First-principles data

gaseous Ga(allyl)2, name: bis(allyl)gallium by G0W0@ωB97X-D3(BJ)//ωB97X-D3(BJ) (remark: not checked against measurements) => binding energy of occupied level 13, counted from the highest, with levels of like energy grouped 14.6 eV, binding energy of occupied level 14, counted from the highest, with levels of like energy grouped 15.9 eV, binding energy of occupied level 15, counted from the highest, with levels of like energy grouped 18.4 eV, binding energy of occupied level 16, counted from the highest, with levels of like energy grouped 21.6 eV, binding energy of occupied level 17, counted from the highest, with levels of like energy grouped 24.8 eV, binding energy of occupied level 18, counted from the highest, with levels of like energy grouped 25.3 eV
gaseous Si(nPr)F2, name: difluoro(propyl)silicon by G0W0@ωB97X-D3(BJ)//ωB97X-D3(BJ) (remark: not checked against measurements) => binding energy of occupied level 13, counted from the highest, with levels of like energy grouped 18.9 eV, binding energy of occupied level 14, counted from the highest, with levels of like energy grouped 20.1 eV, binding energy of occupied level 15, counted from the highest, with levels of like energy grouped 20.2 eV, binding energy of occupied level 16, counted from the highest, with levels of like energy grouped 22.7 eV, binding energy of occupied level 17, counted from the highest, with levels of like energy grouped 25.4 eV, binding energy of occupied level 18, counted from the highest, with levels of like energy grouped 37.0 eV
gaseous Ir(SiH3)(CO)2, name: dicarbonyl(silyl)iridium by G0W0@ωB97X-D3(BJ)//ωB97X-D3(BJ) (remark: not checked against measurements) => binding energy of occupied level 13, counted from the highest, with levels of like energy grouped 19.7 eV, binding energy of occupied level 14, counted from the highest, with levels of like energy grouped 35.1 eV
gaseous AlMe2(NMe3), name: dimethyl(trimethylamine)aluminium by G0W0@ωB97X-D3(BJ)//ωB97X-D3(BJ) (remark: not checked against measurements) => binding energy of occupied level 13, counted from the highest, with levels of like energy grouped 16.9 eV, binding energy of occupied level 14, counted from the highest, with levels of like energy grouped 17.5 eV, binding energy of occupied level 15, counted from the highest, with levels of like energy grouped 20.9 eV, binding energy of occupied level 16, counted from the highest, with levels of like energy grouped 21.1 eV, binding energy of occupied level 17, counted from the highest, with levels of like energy grouped 23.9 eV, binding energy of occupied level 18, counted from the highest, with levels of like energy grouped 29.8 eV